DFT results

* Gd0.25Sc0.75AlO3 (space group Pnma, No. 62), disordered solid solution: hybrid DFT (HSE06) calculated electronic band gap 6.53 eV
* In0.104Ga0.896Se (space group P-6m2), random alloy: hybrid DFT (HSE06) calculated electronic band gap 1.75 eV
* AlSb0.364As0.636 (space group F-43m), random alloy: hybrid DFT (HSE06) calculated electronic band gap 1.82 eV
* Ba2V0.5Fe0.5O4 (space group P2_1/c, No. 14), disordered solid solution: hybrid DFT (HSE06) calculated electronic band gap 3.38 eV
* In2VO5 (space group Pna21): r2SCAN+U calculated electronic band gap 0.78 eV
* Cu2CdSi0.25Ge0.75S4 (space group Pmn21), random alloy: hybrid DFT (HSE06) calculated electronic band gap 1.82 eV
* ZrSe0.333S2.667 (space group P2_1/m, No. 11), disordered solid solution: hybrid DFT (HSE06) calculated electronic band gap 1.94 eV
* Y0.492Ho0.508N (space group Fm-3m), random alloy: hybrid DFT (HSE06) (remark: 4f levels left out) calculated electronic band gap 1.00 eV
* Co0.5Zn0.5PtF6 (space group R-3, No. 148), disordered solid solution: hybrid DFT (HSE06) calculated electronic band gap 3.41 eV
* AgInSe1.5S0.5 (space group I-42d, No. 122), disordered solid solution: hybrid DFT (HSE06) calculated electronic band gap 1.06 eV
* CrSbTe4 (space group C2/m, No. 12): r2SCAN+rVV10 calculated electronic band gap 0.00 eV
* ThP2O6F2 (space group P-3m1, No. 164): r2SCAN+rVV10 calculated electronic band gap 5.67 eV
* CaFe2O4-type BaLa2O4: DFT (r2SCAN) calculated electronic band gap 3.59 eV
* Y0.375Bi0.625VO4 (space group I4_1/amd, No. 141), disordered solid solution: hybrid DFT (HSE06) calculated electronic band gap 4.15 eV
* Y0.967Ru0.033N (space group Fm-3m, No. 225), disordered solid solution: hybrid DFT (HSE06) calculated electronic band gap 0.84 eV
* B0.929Sb0.071N (space group P2_1/m, No. 11), disordered solid solution: hybrid DFT (HSE06) (remark: The cell didn't keep the structure that is given, since its atoms moved up to 1.6 Å from their sites, the atoms of one kind of site moved 0.34 Å together and it was strained by 21%, so its values are those of a distorted form) calculated electronic band gap 4.52 eV
* CaB4O7 (space group Pmn2_1, No. 31): DFT (r2SCAN) calculated electronic band gap 7.11 eV
* GdV0.5Cr0.5O3 (space group Pnma), random alloy: hybrid DFT (HSE06) calculated electronic band gap 2.59 eV
* Gd2Si0.625Ge0.375O5 (space group P21/c), random alloy: hybrid DFT (HSE06) calculated electronic band gap 6.12 eV
* AgNb3O8 (space group Ibam): DFT (r2SCAN) calculated electronic band gap 1.90 eV
* Ni0.938Ge0.062O (space group Fm-3m, No. 225), disordered solid solution: hybrid DFT (HSE06) calculated electronic band gap 2.25 eV
* Mg0.375Cu0.625WO4 (space group P2/c), random alloy: hybrid DFT (HSE06) (remark: The cell didn't keep the structure that is given, since it was strained by 5%, so its values are those of a distorted form) calculated electronic band gap 3.27 eV
* Sr0.25Ca1.75SiO4 (space group P2_1/c, No. 14), disordered solid solution: hybrid DFT (HSE06) calculated electronic band gap 6.53 eV
* AgGa0.9Al0.1O2 (space group R-3m), random alloy: hybrid DFT (HSE06) calculated electronic band gap 2.11 eV
* CeHCl2 (space group P6_3/mmc, No. 194): r2SCAN+rVV10 calculated electronic band gap 0.83 eV
* palladium telluride Pd2Te3 (space group R-3m, No. 166): r2SCAN+rVV10 calculated electronic band gap 0.00 eV
* barium selenide BaSe2 (space group I4_1/amd, No. 141): r2SCAN+rVV10 calculated electronic band gap 0.96 eV
* WS1.487O0.513 (space group R3m, No. 160), disordered solid solution: hybrid DFT (HSE06) calculated electronic band gap 1.72 eV
* Cd0.104Zn0.896S (space group P6_3mc, No. 186), disordered solid solution: hybrid DFT (HSE06) calculated electronic band gap 3.29 eV
* Hf2AsTe2 (space group R-3m, No. 166): r2SCAN+rVV10 calculated electronic band gap 0.00 eV
* sodium hafnium iodide Na2HfI6 (space group R-3, No. 148): r2SCAN+rVV10 calculated electronic band gap 2.48 eV
* Ca0.25Y0.75VO3 (space group Pnma, No. 62), disordered solid solution: hybrid DFT (HSE06) (remark: One of its two starts of the spins gave no result, and may have been far lower, so its energies are only upper limits) calculated electronic band gap 1.64 eV